Simulation summary

crystal & space group & system & theory & computed min. direct gap [eV] \\
\hline
ScInN2 & Pm & - & GGA-PBE & 1.628 \\
Mg3Zn3Al4N8 & C2 & +3% uniaxial strain along [010], other dimensions held & HSE06@PBE & 3.149 \\
monoclinic ScYO3 & Cm & - & HSE03 & 5.266 \\
KLaSn2O6 & P4/mmm & +2.4% biaxial strain in the (001) plane & GGA-PBEsol & 1.776 \\